ordered Zr₀.₅Ti₀.₅NbSi₄ (C222, no. 21) | optB88-vdW (remark: doubtful: it includes the strain energy of another functional's geometry) | energy of mixing from TiNbSi4 and ZrNbSi4 in the F222 structure 2.417 meV/atom